With r2SCAN+rVV10, we obtain for AgS4 in C2/m, monoclinic an E_f of 0.1 eV/atom.
With r2SCAN meta-GGA, we obtain for InAuAg4 in Cmmm, orthorhombic a bare conduction-electron plasma energy E_p of 8.11 eV, a lowest bare plasma energy over all polarisations of 7.47 eV, a plasmonic quality factor −ε_1/ε_2 at 633 nm of 2.5, an opaque-surface solar absorptance α_sol of 16 %, a light transmittance τ_v of a 10 nm layer of 39 % and a spectral width of the indefinite-permittivity range of 0.00 eV.
Calculations on Al6Sr13Si8O in C2/m, monoclinic with r2SCAN meta-GGA yield an Al 3p orbital occupancy per atom of 2.5, an occupied Al 3p band center relative to the Fermi level of -2.54 eV, a Si 3p orbital occupancy per atom of 3.9, an occupied Si 3p band center relative to the Fermi level of -1.49 eV, an O 2p orbital occupancy per atom of 5.4 and an occupied O 2p band center relative to the Fermi level of -3.72 eV.
Calculations on UPtRbSe3 in Cmcm, orthorhombic with r2SCAN+rVV10 yield a magnetic moment per atom of 0.0 μB/atom.
With r2SCAN+rVV10, we obtain for RbCdGeAs2 in P-1 a slope of E_g versus pressure of 41.9 meV/GPa, a theoretical hydrostatic deformation potential of the gap (dE_g/dlnV) of -1.13 eV, a theoretical direct band gap deformation potential ∂E_g,dir/∂ln V of -0.98 eV and an incompressibility K of 27.0 GPa.
Calculations on RuLi2K3F9 in P-3m1, trigonal with r2SCAN meta-GGA yield an effective density of states at the valence band edge at 300 K of 1.4e+21 per cm³, a spacing between the uppermost valence band and the next one of like spin of 1.46 eV and a ΔE to VB top of opposite spin of 0.74 eV.
With r2SCAN meta-GGA, we obtain for Al20Cr2Pr in Fd-3m, cubic an E_f of -0.1 eV/atom.
With r2SCAN meta-GGA, we obtain for NbPdP2 in Pnma an intensity reflection coefficient at 450 nm of 47 %, an intensity reflection coefficient at 550 nm of 48 %, an intensity reflection coefficient at 633 nm of 51 % and an intensity reflection coefficient at 650 nm of 52 %.
With r2SCAN meta-GGA, we obtain for AgSmS2 in P43212, tetragonal a shear modulus of 21.6 GPa, a Young modulus of 57.0 GPa, a ν of 0.32, a calculated density of 5.57 g/cm³, an incompressibility K of 45.3 GPa and a universal anisotropy index A^U of 1.7.
With r2SCAN+U+rVV10, we obtain for NH4Fe(SO4)2·2H2O in P1 a magnetic moment per atom of 0.2 μB/atom.
Calculations on NbTiZr2O in P4/mmm, tetragonal with r2SCAN meta-GGA yield a magnetic moment per atom of 0.1 μB/atom.
Calculations on CuY8Se4S3 in R-3m, rhombohedral with r2SCAN meta-GGA yield a real permittivity ε′ at 633 nm of -3.6 and an Im(ε) at 633 nm of 6.4.
With r2SCAN meta-GGA, we obtain for Pa2MnMgO8 in C2, monoclinic a Mn NQCC (absolute value) of 8.86 MHz and a highest-frequency Mn NQR line of 2.35 MHz.
Calculations on NpEuO4 in C2/c, monoclinic with r2SCAN+U yield a volume of 13 Å³ per atom.
With r2SCAN meta-GGA, we obtain for Y2CuAg in P4/mmm an interband part of Im ε(ω) at a photon energy of 3 eV of 5.5 and an interband part of Im ε(ω) at a photon energy of 5 eV of 7.2.
Calculations on WLa2LiO6 in P21/c, monoclinic with r2SCAN+U yield a La NQCC (absolute value) of 56.2 MHz, a highest-frequency La NQR line of 11.8 MHz, an EFG V_zz (W) of -26.9 ×10²¹ V/m² and a W-site field-gradient asymmetry parameter of 0.10.
Calculations on NpTl2O2F4 in C2/m, monoclinic with r2SCAN meta-GGA yield a magnetic polarization J of 0.073 T.
With r2SCAN+rVV10, we obtain for InYSe3 in R3m, rhombohedral a shear modulus of 16.6 GPa, a Young modulus of 43.3 GPa, a ν of 0.30, a calculated density of 5.08 g/cm³, an incompressibility K of 35.4 GPa and a universal anisotropy index A^U of 0.77.
Calculations on Sn3Au2Pt in R-3c, rhombohedral with r2SCAN meta-GGA yield a shear modulus of 29.9 GPa, a Young modulus of 81.8 GPa, a ν of 0.37, a calculated density of 12 g/cm³, an incompressibility K of 103 GPa and a universal anisotropy index A^U of 0.63.
With r2SCAN meta-GGA, we obtain for scheelite-type strontium molybdate(VI) an ab-plane hole mass of 2.6 m_e and a c-axis hole effective mass of 12 m_e.
Calculations on Ni5YP2 in Immm, orthorhombic with r2SCAN meta-GGA yield a CIE 1976 lightness of 76, a color coordinate a* of 1, a b* value of 8 and a C* (CIELAB color) of 8.
Calculations on Mn2LaAsN2 in P21/m, monoclinic with r2SCAN meta-GGA yield an E_f of -0.7 eV/atom.
With r2SCAN meta-GGA, we obtain for Ta4GaC2S in P-6m2 an E_f of -0.7 eV/atom.
With r2SCAN meta-GGA, we obtain for AgPd3Mg2 in P-3m1, trigonal (remark: elastically unstable) a calculated density of 8.37 g/cm³.